Simulation summary

formula & space group & system & functional & remark & P 2p core-level binding energy shift from the defect-free crystal [eV] \\
\hline
zinc-blende InP & F-43m & In on P's site, charge +4, atom: P with 5 In at 2.56 to 2.88 Å, 2.9 Å from the defect & HSE06 ΔSCF on r2SCAN geometries & such values missed their lab check, which had only other elements; one k-point can split like atoms by about 0.3 eV & 1.20 \\